With HSE06 hybrid DFT, we obtain for cobalt on the hafnium site in HZO [Pc, monoclinic] (polar orthorhombic phase, Hf and Zr in alternate (001) planes, charge -2, spin 3/2, about C1 symmetry, nucleus: Hf with 7 O at 2.04 to 2.30 Å, 3.71 Å from the atom with the most spin) (remark: hardly checked against measurements for such a metal; the isotropic part lacks core polarization) an isotropic hyperfine coupling constant of ¹⁷⁷Hf of 0.81 MHz and a ¹⁷⁷Hf anisotropic hyperfine parameter b (A∥ = a + 2b) of 0.11 MHz. With HSE06 hybrid DFT, we obtain for niobium on the hafnium site next to an oxygen vacancy in m-hafnium oxide (charge -3, spin 1, on the O site with 3 Hf at a mean 2.08 Å, about C1 symmetry, nucleus: Hf with 6 O at 2.06 to 2.36 Å, 2.87 Å from the atom with the most spin) (remark: hardly checked against measurements for such a metal; the ground state is unsure; the isotropic part lacks core polarization) an isotropic hyperfine coupling constant of ¹⁷⁷Hf of -3.96 MHz and a ¹⁷⁷Hf anisotropic hyperfine parameter b (A∥ = a + 2b) of 1.61 MHz. Calculations on fluorine on the oxygen site next to hafnium on the lanthanum site in hexagonal lanthanum oxide (charge -1, spin 1/2, on the O site with 6 La at a mean 2.73 Å, about C1 symmetry, nucleus: Hf with 5 O at 2.04 to 2.13 Å, part of the defect, 4.2 Å from the atom with the most spin) with PBEsol on HSE06 geometries (remark: the cell is far too small for this state; the isotropic part lacks core polarization) yield an isotropic hyperfine coupling constant of ¹⁷⁷Hf of 1.58 MHz and a ¹⁷⁷Hf anisotropic hyperfine parameter b (A∥ = a + 2b) of 1.32 MHz. With r2SCAN on HSE06 geometries, we obtain for boron on the silicon site next to phosphorus on the silicon site in zircon-type hafnium silicate (charge +1, spin 1/2, about Cs symmetry, nucleus: Hf with 8 O at 2.07 to 2.34 Å, 3.91 Å from the atom with the most spin) (remark: the isotropic part lacks core polarization) an isotropic hyperfine coupling constant of ¹⁷⁷Hf of -3.37 MHz and a ¹⁷⁷Hf anisotropic hyperfine parameter b (A∥ = a + 2b) of 0.24 MHz. Calculations on hafnium on the zirconium site next to interstitial oxygen in baddeleyite (zirconia) (charge +1, spin 1/2, about C1 symmetry, nucleus: Hf with 8 O at 2.04 to 2.81 Å, part of the defect, 2.81 Å from the atom with the most spin) with DD-PBE0 on HSE06 geometries (remark: this charge is never the stable one; the isotropic part lacks core polarization) yield an isotropic hyperfine coupling constant of ¹⁷⁷Hf of 5.40 MHz and a ¹⁷⁷Hf anisotropic hyperfine parameter b (A∥ = a + 2b) of 2.09 MHz.